Computed values

Formula & Space group & System & Functional & Remark & Result \\
\hline
Tb4Rh7As6 & Im-3m & - & r2SCAN & - & density ρ 10.24 g/cm³; E_hull (compound itself excluded from the hull) 4 meV atom⁻¹; N(E_F) 0.41 per eV per atom \\
Ag2SiSe3 & Cmc2_1, #36 & - & r2SCAN & - & shear modulus μ 13 GPa; Young's modulus 36 GPa \\
Bi2TiO5 (bismuth titanium oxide) & Cmc2_1, #36 & - & G₀W₀@r²SCAN (with r²SCAN's spin-orbit coupling added) & - & calculated lowest direct G₀W₀ quasiparticle gap including SOC 4.06 eV; calculated G₀W₀+SOC gap difference E_g(direct) − E_g(fundamental) 0.00 eV \\
Ba4Zr3TiO12 (barium zirconium titanium oxide) & Im-3m, #229 & - & r²SCAN+rVV10 & - & shear modulus μ 103 GPa; Young's modulus 256 GPa \\
Cd2PbAs4 (cadmium lead arsenide) & Pnma, #62 & (101) face & r2SCAN & - & surface formation energy 0.44 J m-2 \\
AlSiCN & Pmc21 & - & r2SCAN & - & formation energy from the elements -0.77 eV/atom \\
Ca3C3Cl2 & Cmcm, #63 & (130) face & r²SCAN+rVV10 & - & surface formation energy 0.69 J m-2 \\
Pd4Te3I4 & P-1 & (011) surface & HSE06, as a correction to r²SCAN+rVV10 & - & IP (HSE06, most stable facet) 5.91 eV; depth of the HSE06 conduction band minimum below the vacuum level 4.81 eV \\
B2 FeCo & - & (211) face & RPBE & - & surface formation energy 2.30 J m-2 \\
Ba3ScBi3 intermetallic & Cmce, #64 & start: r²SCAN & GW (G₀W₀@r²SCAN) & - & calculated electronic band gap 1.57 eV \\
Nb4O5 (niobium oxide) & P4_2/nmc, #137 & (201) face & RPBE & - & RPBE ΔE_ads(*C) 0.23 eV \\
Cd2ScSbO6 & P21/c & - & r2SCAN & - & incompressibility 181 GPa \\
HfBe2 intermetallic & P6/mmm, #191 & (0001) face & r²SCAN+rVV10 & - & surface formation energy 2.69 J m-2 \\
ZnSc2S4 (zinc scandium sulfide) & Fd-3m, #227 & (100) face & r2SCAN & - & surface formation energy 0.60 J m-2 \\
Ti3Sn7O20 & Cmmm & (010) surface & the study of adsorption in HSE06+D4 (starting from r²SCAN's structures) & - & HSE06-D4 adsorption energy of CO -0.61 eV \\
Cd2Sn2SbAs3 & C2, #5 & - & HSE06 & - & calculated smallest direct band-gap energy E_g,dir 0.18 eV; bandgap calculated with spin–orbit coupling (SOC) 0.06 eV \\
epsilon-Hf3N2 & - & - & r²SCAN+rVV10 & - & incompressibility 227 GPa \\
SrHf4N6 (strontium hafnium nitride) & Cmcm, #63 & - & r²SCANh & - & net spin moment 0.00 μB/atom \\
CdIn4Sb4S & Imm2, #44 & - & r²SCAN+rVV10 & - & density ρ 5.56 g/cm³; E_hull (compound itself excluded from the hull) 34 meV atom⁻¹; cohesive energy (E_coh) 2.90 eV/atom \\
Na2SbBr5 & C2, #5 & (111) face & r²SCAN+rVV10 & - & surface formation energy 0.19 J m-2 \\
Sc4N3 (scandium nitride) & R-3m, #166 & (01-18) face & r2SCAN & - & surface formation energy 1.36 J m-2 \\
ZrSe2 (zirconium selenide) & P-3m1, #164 & fluorine interstitial (F_i) & r²SCAN+rVV10, against HSE06's band edges & - & position of the defect's donor level below E_CBM 0.70 eV; acceptor transition level relative to the valence band maximum 0.27 eV; depth of the defect's deepest level from the nearer band edge 0.27 eV \\
PrEuPd4 intermetallic & F-43m, #216 & (210) face & r2SCAN & - & surface formation energy 1.27 J m-2 \\
HP3-SiS2 & - & silicon-site iron (Fe_Si) & r²SCAN, against HSE06's band edges & - & position of the defect's donor level below E_CBM 3.68 eV; acceptor transition level relative to the valence band maximum 1.37 eV; depth of the defect's deepest level from the nearer band edge 1.37 eV \\
Ca3NdMn4O12 & Pm & - & r²SCAN, for its lowest face & - & surface energy γ 1.34 J m-2; work function Φ 5.34 eV \\
TmRhSb & Pnma & - & RPBE & −0.07 eV and −0.32 eV on other faces & RPBE ΔE_ads(*N) -1.55 eV \\
Al2BiSb (aluminum bismuth antimonide) & I-42d, #122 & - & r2SCAN & - & E_ads(H) from r2SCAN 0.41 eV; E_ads(S) from r2SCAN -0.63 eV; r2SCAN adsorption energy of H relative to that of S 1.04 eV \\
RaNbO2N & P4/mmm, #123 & - & r²SCAN+rVV10 & - & formation energy from the elements -2.42 eV/atom \\
Cd3Se2S & Cc, #9 & oxygen interstitial (O_i) & r²SCAN+rVV10 & - & binding energy of a single interstitial O atom -0.03 eV; volume change on inserting one O atom 12.2 Å^3; change in total magnetic moment of the cell on adding one O atom 0.00 Bohr magnetons \\
SrLaPtAs2 (strontium lanthanum platinum arsenide) & C2/m, #12 & - & r2SCAN & - & calculated electronic band gap 0.00 eV \\
Y3Au3Sb4 & I-43d & - & HSE06 & - & calculated electronic band gap 0.97 eV \\
Ti6NiC4 & Cmcm & - & r2SCAN & - & density ρ 5.14 g/cm³; E_hull (compound itself excluded from the hull) 18 meV atom⁻¹; cohesive energy (E_coh) 6.60 eV/atom; N(E_F) 0.31 per eV per atom \\